{"compound": "FeVMg₆O₈", "space_group": "#123", "system": "neutral vanadium antisite on the Mg site (site 3 of 3), pure-element reservoirs, 32-atom supercell", "method": "r²SCAN", "remark": "doubtful: the cells may differ in a second way, such as a distortion that only some of them made, so their differences needn't come from the stated change", "energy of formation [eV]": 1.59}
{"compound": "Sc3ZrO", "space_group": "Pm-3m", "system": "neutral Zr vacancy, 40-atom cell, from the pure elements", "method": "PBEsol", "energy of formation [eV]": 0.88}
{"compound": "Ru4FeAl5", "space_group": "P4/mmm", "system": "(110) surface, 4.2 Å film", "method": "HSE06", "remark": "doubtful", "WF [eV]": 4.68}
{"compound": "In5Ga2P5As2", "space_group": "Cm", "system": "Ge substituting for Ga (next to 4 P), 1 in 6", "method": "r2SCAN+D3(BJ)", "remark": "doubtful", "substitutional energy [eV]": 1.44}
{"compound": "NiPt₃La₃(100) slab", "space_group": "#44", "system": "4.0 Å thick film", "method": "HSE06", "calculated E_gap [eV]": 0.00}
{"compound": "ordered Sn₀.₃₇₅Si₀.₆₂₅", "space_group": "#156", "system": "Al at the Si position (site 4 of 5), 5% Al doping", "method": "r²SCAN", "a-axis length [Å]": 4.094, "c [Å]": 13.90, "average bond length at the dopant site (4 nearest neighbors) [Å]": 2.526, "relative variation of the volume per atom [%]": 0.635}
{"compound": "IrRb₂O₂F₄(110) slab", "space_group": "#12", "system": "15.5 Å thick film", "method": "PBEsol", "net magnetization [μ_B/atom]": 0.11}
{"compound": "Zn₂Sc₂O₅", "space_group": "#164", "method": "optPBE-vdW", "calculated E_gap [eV]": 2.74}
{"compound": "CoTa₄Si(100) slab", "space_group": "#97", "system": "9.2 Å thick film", "method": "PBEsol", "N(E) within ~0.2 eV of EF [states/eV per atom]": 0.865}
{"compound": "NbZr₄C₅", "space_group": "#166", "system": "neutral C vacancy (site 2 of 3), pure-element reservoirs, 30-atom supercell", "method": "HSE06", "remark": "doubtful: it includes the strain energy of another functional's geometry", "energy of formation [eV]": 0.90}
{"compound": "MnTa₃(110) slab", "space_group": "#123", "system": "4.4 Å thick film", "method": "MACE-MPA-0 (machine-learned potential)", "specific surface energy [J/m²]": 2.40}
{"compound": "β′-molybdenum(VI) oxide", "system": "P at the Mo position (4-fold site), 1/8 substitution", "method": "r²SCAN", "a-axis length [Å]": 7.143, "b lattice parameter [Å]": 7.596, "c [Å]": 10.47, "average bond length at the dopant site (4 nearest neighbors) [Å]": 1.541, "relative variation of the volume per atom [%]": 0.006}
{"compound": "Ga₃In₃P₂As₄", "space_group": "#1", "system": "neutral As vacancy (site 3 of 4), supercell of 24 atoms", "method": "r2SCAN+D4+SOC", "calculated energy gap between occupied and unoccupied states [eV]": 0.000}
{"compound": "Cu₃AgCo₃", "space_group": "#186", "method": "PBEsol+DMFT", "largest local d moment surviving at long times in the paramagnet [μ_B]": 1.164, "highest instantaneous on-site magnetic moment of the d electrons [μ_B]": 1.719}
{"compound": "InBiBa₂Se₅", "space_group": "#36", "system": "Ti at the Bi position, 25% Ti doping", "method": "DD-r2SCANH", "calculated width of the largest electronic gap close to EF [eV]": 1.676, "calculated energy gap between occupied and unoccupied states [eV]": 1.676, "net magnetic moment of the simulation cell (spin only) [μ_B]": 1, "maximum local spin moment [μ_B]": 0.913, "experiment": "undoped InBiBa2Se5 (Cmc21): optical gap = 1.4 eV (powder, 298 K, diffuse reflectance)"}
{"compound": "CuPt₅(100) slab", "space_group": "#12", "system": "17.4 Å thick film", "method": "r²SCAN", "N(E) within ~0.2 eV of EF [states/eV per atom]": 1.142}
{"compound": "zinc telluride (ZnTe)", "space_group": "#59", "system": "(010) face, 13.2 Å thick film", "method": "r²SCAN", "electron affinity [eV]": 3.33, "experiment": "ZnTe (cubic, F-43m): electron affinity = 3.5 eV"}
{"compound": "HfSeH₂", "space_group": "#166", "method": "rev-vdW-DF2", "hole effective mass (harmonic mean over directions) [m₀]": 0.503}
{"compound": "Zn₂PBr", "space_group": "#122", "system": "neutral interstitial H atom, supercell of 32 atoms", "method": "DD-PBE0", "calculated width of the largest electronic gap close to EF [eV]": 1.298, "calculated energy gap between occupied and unoccupied states [eV]": 1.066, "net magnetic moment of the simulation cell (spin only) [μ_B]": 1, "maximum local spin moment [μ_B]": 0.224}
{"compound": "Al₅ScAs₅Se", "space_group": "#1", "method": "MACE-MPA-0 (machine-learned potential)", "VRH shear modulus G [GPa]": 41.45, "Hill-averaged Young's modulus [GPa]": 105.8, "maximum zone-centre phonon frequency ω_max of the modelled cell [cm-1]": 277.4, "Sc₆As₅Se–Al₆As₅Se mixing energy (C2/m endmembers as reference) [meV/atom]": 50.92, "isotropic Poisson ratio (VRH)": 0.276, "isotropic aggregate VP [km s⁻¹]": 5.388}
{"compound": "Ti₂NbBa₃O₉", "space_group": "#164", "method": "LDA", "N(E) within ~0.4 eV of EF [states/eV per atom]": 0.199}
{"compound": "La4Y2O9", "space_group": "Cm", "system": "neutral La vacancy (site 1 of 4), 30-atom cell", "method": "SCAN+rVV10", "net magnetic moment of the simulation cell (spin only) [μ_B]": 3, "maximum local spin moment [μ_B]": 0.611}
{"compound": "Sn₂CaGe₂O₉", "space_group": "#5", "method": "vdW-DF3-opt2", "calculated E_gap [eV]": 2.32}
{"compound": "AlIn₆Sb₇", "space_group": "#44", "system": "neutral Sb vacancy (site 1 of 4), pure-element reservoirs, 28-atom supercell", "method": "PET-OMAD-S (machine-learned potential)", "energy of formation [eV]": 2.08}